O₃/a-SiO₂ (4.1 F nm⁻²), undissociated, 0.69 molecules/nm²
functional: r2SCAN+rVV10
remark: one small patch, and a learned potential made the glass; the surface is metastable, as it has a lower form
total Bader charge summed over the adsorbate atoms, net of nuclear charge: -0.02 e
adsorption-induced vacuum level shift: -0.06 eV

zinc-blende InP (space group F-43m), Ti on In's site, charge +1
functional: HSE06 (partly with r2SCAN force constants) + T-matrix
remark: not checked against measurements; the defect's scattering is probably a little low; a weak resonance can come from the cell's size
phonon frequency at the scattering resonance: 3.0 THz